DFT results

With LDA, we obtain for a (10-10)-oriented CaSn2Te3 surface (P-3m1, No. 164) (15.4 Å thick) an electron affinity (EA) of 4.33 eV.

With HSE06, we obtain for the (100) surface of MnCoGa (I4mm) (4.4 Å film) (remark: doubtful) a work function φ of 3.71 eV.

Calculations on substitutional palladium on the platinum site in Pt2Ta5V (P-4m2, No. 115) (substituted fraction x = 1/8) with PET-OMat-S (machine-learned potential) yield an energy of substitution of 1.21 eV.

Calculations on neutral antisite chromium on the molybdenum sublattice in Cr2Mo (P63/mmc, No. 194) (periodic cell with 36 atoms) with PBEsol yield a near-Fermi-level density of states (DOS, window half-width ≈ 0.4 eV) of 1.333 states/eV per atom, an electron spin polarization in an energy window around E_F of 1.20 %, a total spin moment per cell of 2.857 μ_B and a maximum local spin moment of 1.795 μ_B.